crystal  space group  system  theory  remark  mean electron effective mass [electron masses]
Pb8Cd2TeS3Se6  Pm  -  GAM  -  0.25
B3 magnesium telluride  -  -  r2SCAN meta-GGA  -  0.19
Bi2Sb4O8BrCl  I4/mmm  -  r2SCAN meta-GGA  -  0.30
ThTlTe2Br  P2_1/m  -  DFT (PBEsol)  -  0.90
SrMg5TeSe5  P1  -  r2SCAN meta-GGA  -  0.37
Ga6P5As  C2  -  r2SCAN meta-GGA  doubtful  0.41
ordered GaTe0.625Se0.375  Pm  -  r2SCAN+D3(BJ)  doubtful  0.26
AgPbI3  Cmc21  sheet, 2 layers  rev-vdW-DF2  -  0.40
CsHSe  P2_1/m  -  r2SCAN+SOC  -  0.38
Mg12S10TeSe  C2  -  HSE06 hybrid DFT  -  0.28
AgCrO3F  C2/m  2D form, 2L  r2SCAN+rVV10  -  2.67
GaAl4AsSb4  Imm2  -  HSEsol  -  0.12
Sr2ZnPBi  P2_1/m  -  DFT (PBEsol)  doubtful: the gap is so narrow that the bands may be inverted  0.52
Ga2AlPAs2  Imm2  -  WC+SOC  -  0.09
ordered Na0.5Li0.5S  I-4m2  -  HSE06 hybrid DFT  -  0.55
BaCa2MgSi2O8  P-3  -  DFT-LDA  -  0.41
Fr2KAlCl6 (francium potassium aluminum chloride)  Fm-3m  -  DFT (PBEsol)  -  0.38
HgZnS2  Pmc21  -  TASK  -  0.17
AgGaOS  P2_1/c  -  DFT-LDA  -  0.34
Al5P2AsSb2  R3m  -  r2SCAN meta-GGA  -  0.35
KNaZnSe2 (potassium sodium zinc selenide)  C2/c  -  r2SCAN+D3(BJ)  -  0.24
Sc2MoO6  P42/mnm  -  HISS  -  2.37
Cs2Mg2KTlTe4  Cm  -  r2SCAN meta-GGA  -  0.70
CsCrTe2 (cesium chromium telluride)  R-3m  -  DFT (PBEsol)  -  0.27